formula; space group; theory; volume [Å³/atom]
NaTlF2; P4/mmm, tetragonal; r2SCAN meta-GGA; 18
CsNaCu6S4; Cm, monoclinic; r2SCAN meta-GGA; 18
AlCl2F; Immm; optB86b-vdW; 18
Na2MgSnSe4; C2/c, monoclinic; r²SCAN+rVV10; 23
Cr4O5(OH)3; Pm, monoclinic; r²SCAN+U; 8
Mg4ZnO5; C2/m; r2SCAN meta-GGA; 9
SrPd2Sn2; P4/nmm, tetragonal; r2SCAN meta-GGA; 23
SnGe2O6; P4_2/mnm, tetragonal; r2SCAN meta-GGA; 10
Li4Sn; I-42d, tetragonal; r2SCAN meta-GGA; 19
Mn(OH)Cl; P6_3mc, hexagonal; r²SCAN+U+rVV10; 13
Co2(PO4)F; I41/amd; r²SCAN+U+rVV10; 11
Sr2Br3; R3, rhombohedral; HSEsol; 37